* α-cristobalite SiO2(101) terminated by 4.9 non-geminal single silanol groups per nm², reaction O-AlMe2* + H2O → O-AlMe(OH)* + CH4 (co-reactant's ligand exchange; following O-H* + AlMe3 → O-AlMe2* + CH4; the grafted Al is bonded to one O and one OH of the surface), periodic surface cell, 1.63 nm²: HSE06-D3(BJ)//r2SCAN+rVV10 (remark: not checked against measurements) energy of adsorption before reaction, with negative values for bound states -0.95 eV, reaction energy ΔE, separated reactants → separated products -1.43 eV, overall reaction energy at the best site found, separated reactants to separated products -1.78 eV, energy change from separated reactants to products still adsorbed on the surface -1.15 eV
* clean Si0.75Ge0.25(001)-2×1, band of the scissor of SiH2 bonded to two Si (mixed with the scissor of SiH2 bonded to Si; one mode per cell) at the reacting site after the step Si2H6(g) → Si2H5* + H* (at the two atoms of one dimer (bare Si and bare Si)), supercell cross-section 2.4 nm²: rev-vdW-DF2 (remark: the product may have lower forms) harm. freq. 881 cm⁻¹
* gaseous FeO(OH)2, name: dihydroxooxoiron: ωB97M-V//ωB97X-D3(BJ) (remark: not checked against measurements; a ground state's spin is unsure; spin-contaminated) adiabatic ionisation potential (AIP) 10.19 eV
* the reaction SiHBr* → SiBr* + H* on Si-terminated tetragonal MoSi2(112): rev-vdW-DF2 (remark: the barrier may be too low, as DFT didn't follow the whole path) TS Si···H distance (bond cleavage) 1.99 Å, magnitude of the imaginary vibrational wavenumber at the saddle point, slab kept rigid 440 cm⁻¹, total net Bader charge of the adsorbed species in the TS geometry -0.33 e, ΔE_ZPE‡ for the forward reaction -0.06 eV
* amorphous indium gallium zinc oxide with an atomic ratio of In:Ga:Zn = 5:1:3, O atom (bonded to 2 In and 2 Ga at 1.86 to 2.20 Å), quenched sample no. 3, free of defects: r2SCAN with semicore states (remark: such values missed their lab check; a learned potential made the glass; the sign means little, as η is near 1) NQCC C_Q for ¹⁷O 2.42 MHz
* α-aluminum oxide (R-3c, no. 167), substitutional Zr on the Al site (Zr(Al)), charge -1, spin 1, about C3 symmetry, nucleus: Al with 6 O at 1.84 to 1.97 Å, 4.76 Å from the atom with the most spin, mean of 3 alike: HSE06 hybrid DFT (remark: the sign means little, as η is near 1) ²⁷Al quadrupolar coupling constant 2.13 MHz, nuclear quadrupole coupling asymmetry η 0.91
* gas-phase ion-pair formation e⁻ + SiMe2(NMe2)2 → SiMe(NMe2)2⁺ + CH3⁻ + e⁻: CCSD(T)//ωB97X-D3(BJ) (remark: not checked against measurements) thermochemical onset at 0 K 8.95 eV
* zirconium mononitride (ZrN) (Fm-3m, no. 225), substrate-free layer, 0.65 nm thick, parallel to the (110) plane, 4 monolayers: PBEsol on rescaled r2SCAN geometries (remark: functionals differ widely on its moments) max. site magnetic moment 0.00 μ_B
* amorphous SiOₓ with x = 1.75 (modelled as Si40O70), reaction Si-O + NH3 → Si-NH2 + H-O of one molecule with one Si-O bond, at one 1.63 Å bond picked as typical, with the attacked Si bonded to 3 O and 1 Si, and the leaving O to 2 Si at an angle of 144° to the bond, before the molecule comes: r2SCAN+rVV10 (remark: the glass is a bond-switching model) net Bader charge of the silicon atom under attack 2.57 e, net Bader charge on the departing O -1.64 e
* second transition state in the aqueous cleavage of the Hf-O bond of Hf(OH)3-OZr(OH)3 (a cluster model of doped or mixed HfO2) by HF2⁻, 3 further explicit waters, etchant at 1 mol/L, a path on which the metal first binds the new group; at this point: Hf-F forms and H transfer: ωB97M-V/SMD//B3LYP-D4 Wiberg bond index of the Hf–O bond to the leaving group 0.87, intrinsic atomic orbital (IAO) charge on the Hf center 1.79 e, charge of the departing O atom in the intrinsic atomic orbital basis -0.85 e, Wiberg bond order of the Hf–F bond being formed 0.05
* gas-phase reaction Mg(vinyl)2 → Mg(vinyl) + vinyl: a collision-limit estimate on PBE0-D3(BJ) (remark: not checked against measurements) log10 of an upper bound on the high-pressure rate constant in s⁻¹ at 200 °C -12.8, log10 of an upper bound on the high-pressure rate constant in s⁻¹ at 300 °C -7.4, log10 of an upper bound on the high-pressure rate constant in s⁻¹ at 400 °C -3.6
* solution-phase reaction H2O + GeH2(SiH3)2 → GeH2(OH)(SiH3) + SiH4 (solvent: water), 1 M in pure H2O, no dissociation, no explicit solvent waters: r2SCAN-D4/SMD//B3LYP-D4 (remark: checked against only a few measurements) Gibbs free energy change for the reaction at 25 °C 2.0 kJ mol⁻¹